DD-RSH-CAM predicts that zirconium on the bismuth site in rhombohedral bismuth selenide has a distance from the Zr atom to its nearest neighbour, Se (charge +1) of 2.68 Å and a displacement of the Zr atom from the lattice site (charge +1) of 0.18 Å.